{"compound": "Sr2ZnN2", "space_group": "I4/mmm", "system": "biaxial ε∥ = +1%, (001) plane", "method": "GGA-PBEsol", "lowest zone-center optical phonon frequency (negative if imaginary) [cm⁻¹]": 110.3}
{"compound": "NbMo2", "space_group": "P-3m1", "system": "biaxial ε∥ = +3.6%, (0001) plane", "method": "r²SCAN", "lowest zone-center optical phonon frequency (negative if imaginary) [cm⁻¹]": 176.2}
{"compound": "SrAu5", "space_group": "P6/mmm", "system": "uniaxial strain ε = +1.5% along [0001]", "method": "GGA-PBE", "lowest zone-center optical phonon frequency (negative if imaginary) [cm⁻¹]": 36.26}
{"compound": "BAsO4", "space_group": "I-4", "system": "lattice fixed to that of BPO4", "method": "GGA-PBEsol", "lowest zone-center optical phonon frequency (negative if imaginary) [cm⁻¹]": 225.1, "average ε∞": 3.219, "n∞ (orientational average)": 1.794, "optical anisotropy Δn (ne − no)": 0.020, "expt.": "unstrained BAsO4 (tetragonal, I-4): refractive index 1.68 (at 589 nm)"}
{"compound": "FeCo6", "space_group": "Cmcm", "method": "MEAM (force field)", "lowest zone-center optical phonon frequency (negative if imaginary) [cm⁻¹]": 40.70}
{"compound": "BaSn3O6", "space_group": "R3m", "method": "MACE-MPA-0 (machine-learned potential)", "lowest zone-center optical phonon frequency (negative if imaginary) [cm⁻¹]": -155.6}
{"compound": "CaCdO2", "space_group": "P4/mmm", "system": "+3.6% biaxial strain in the (001) plane", "method": "GGA-PBE", "lowest zone-center optical phonon frequency (negative if imaginary) [cm⁻¹]": 104.1}
{"compound": "ordered Si0.5Ge0.5", "space_group": "P63/mmc", "system": "uniaxial strain ε = +2.4% along [11-20]", "method": "PET-OMat-S (machine-learned potential)", "lowest zone-center optical phonon frequency (negative if imaginary) [cm⁻¹]": 63.78}
{"compound": "GeSiO4", "space_group": "Cmmm", "method": "GGA-PBEsol", "lowest zone-center optical phonon frequency (negative if imaginary) [cm⁻¹]": 174.7}
{"compound": "Pb2ZrGeO6", "space_group": "Amm2", "method": "r²SCAN", "lowest zone-center optical phonon frequency (negative if imaginary) [cm⁻¹]": 47.98, "average ε∞": 5.288, "n∞ (orientational average)": 2.300}
{"compound": "MnAs2O6", "space_group": "P-31m", "method": "GGA-PBE", "lowest zone-center optical phonon frequency (negative if imaginary) [cm⁻¹]": 143.4}
{"compound": "ordered Al0.75Ga0.25N", "space_group": "Pm-3m", "system": "at 16 GPa", "method": "revPBE", "lowest zone-center optical phonon frequency (negative if imaginary) [cm⁻¹]": 236.3}
{"compound": "ordered W0.5Mo0.5STe", "space_group": "P-6m2", "system": "at 6 GPa", "method": "LDA", "lowest zone-center optical phonon frequency (negative if imaginary) [cm⁻¹]": 44.56}
{"compound": "ordered Cd0.125Zn0.875S0.75Te0.25", "space_group": "P3m1", "method": "Stillinger-Weber (force field)", "lowest zone-center optical phonon frequency (negative if imaginary) [cm⁻¹]": 30.02}
{"compound": "ordered Ta0.2Nb0.8N", "space_group": "R-3m", "method": "PET-OMAD-S (machine-learned potential)", "lowest zone-center optical phonon frequency (negative if imaginary) [cm⁻¹]": 83.07}
{"compound": "ordered AlP0.5As0.5", "space_group": "P-4m2", "method": "PET-OMAD-S (machine-learned potential)", "lowest zone-center optical phonon frequency (negative if imaginary) [cm⁻¹]": 108.6}
{"compound": "YAl3Te4", "space_group": "I422", "method": "SevenNet-0 (machine-learned potential)", "lowest zone-center optical phonon frequency (negative if imaginary) [cm⁻¹]": -79.44}
{"compound": "BiCrO3", "space_group": "R32", "method": "PET-OMat-S (machine-learned potential)", "lowest zone-center optical phonon frequency (negative if imaginary) [cm⁻¹]": 106.0}
{"compound": "cubic perovskite KCaF3", "method": "GGA-PBE", "lowest zone-center optical phonon frequency (negative if imaginary) [cm⁻¹]": -36.48, "average ε∞": 2.023, "n∞ (orientational average)": 1.422, "optical anisotropy Δn (ne − no)": 0.000, "expt.": "KCaF3 (Pnma): refractive index 1.388 (at 589 nm)"}
{"compound": "Na3HI2", "space_group": "P4/mmm", "method": "PBE+D3(BJ)", "lowest zone-center optical phonon frequency (negative if imaginary) [cm⁻¹]": -142.4}
{"compound": "ordered AlAs0.5Sb0.5", "space_group": "P3m1", "method": "PET-MAD-S 1.6 (machine-learned potential)", "lowest zone-center optical phonon frequency (negative if imaginary) [cm⁻¹]": 64.68}
{"compound": "ordered NaIn0.5Ga0.5", "space_group": "F-43m", "method": "SevenNet-l3i5 (machine-learned potential)", "lowest zone-center optical phonon frequency (negative if imaginary) [cm⁻¹]": 89.06}
{"compound": "WO3", "space_group": "Pm-3m", "method": "PET-MAD-S 1.6 (machine-learned potential)", "lowest zone-center optical phonon frequency (negative if imaginary) [cm⁻¹]": -252.9}
{"compound": "Hg2AsBr", "space_group": "P3m1", "method": "MACE-MPA-0 (machine-learned potential)", "lowest zone-center optical phonon frequency (negative if imaginary) [cm⁻¹]": 19.80}
{"compound": "Sc2PbSnO6", "space_group": "R3", "method": "MACE-MPA-0 (machine-learned potential)", "lowest zone-center optical phonon frequency (negative if imaginary) [cm⁻¹]": 80.95}
{"compound": "InGa2As3", "space_group": "Imm2", "system": "biaxial ε∥ = +0.5%, (010) plane", "method": "MACE-MPA-0 (machine-learned potential)", "lowest zone-center optical phonon frequency (negative if imaginary) [cm⁻¹]": 60.01}
{"compound": "CaPbTe2", "space_group": "P4/mmm", "method": "GGA-PBE", "lowest zone-center optical phonon frequency (negative if imaginary) [cm⁻¹]": 30.87}
{"compound": "β-LiAl", "space_group": "Fd-3m", "method": "GGA-PBE", "lowest zone-center optical phonon frequency (negative if imaginary) [cm⁻¹]": 268.5}
{"compound": "Al2NP", "space_group": "R3m", "method": "LDA", "lowest zone-center optical phonon frequency (negative if imaginary) [cm⁻¹]": 149.8}
{"compound": "TiMoN2", "space_group": "P-3m1", "system": "at 10 GPa", "method": "MACE-MPA-0 (machine-learned potential)", "lowest zone-center optical phonon frequency (negative if imaginary) [cm⁻¹]": 184.3}
{"compound": "Li2SnF6", "space_group": "P-31m", "method": "GGA-PBEsol", "lowest zone-center optical phonon frequency (negative if imaginary) [cm⁻¹]": 166.3, "average ε∞": 2.277, "n∞ (orientational average)": 1.509, "optical anisotropy Δn (ne − no)": 0.003}
{"compound": "GaAl2", "space_group": "P-3m1", "system": "ε_biax = +2.4% in the (0001) plane, all other strains zero", "method": "LDA", "lowest zone-center optical phonon frequency (negative if imaginary) [cm⁻¹]": 53.25}